First-principles data

| Compound | Symmetry | Theory | Result |
|---|---|---|---|
| TiRuSn | Pnma | r²SCAN | states at the Fermi level per eV per atom of its element (Ti 3d) 0.55; states at the Fermi level per eV per atom of its element (Ru 4d) 0.49; states at the Fermi level per eV per atom of its element (Sn 5s) 0.026; states at the Fermi level per eV per atom of its element (Sn 5p) 0.12 |
| HfPoS | P3m1 | r²SCAN+rVV10 | states at the Fermi level per eV per atom of its element (Hf 5d) 0.53; states at the Fermi level per eV per atom of its element (Po 6p) 0.11; states at the Fermi level per eV per atom of its element (S 3p) 0.12 |
| AlPtRuMn | F-43m | r²SCAN | states at the Fermi level per eV per atom of its element (Mn 3d) 0.29; states at the Fermi level per eV per atom of its element (Ru 4d) 0.61; states at the Fermi level per eV per atom of its element (Pt 5d) 0.14; states at the Fermi level per eV per atom of its element (Al 3p) 0.12 |
| Ti6WAl3 | P21/m | r²SCAN | states at the Fermi level per eV per atom of its element (Ti 3d) 0.83; states at the Fermi level per eV per atom of its element (W 5d) 0.30; states at the Fermi level per eV per atom of its element (Al 3p) 0.16 |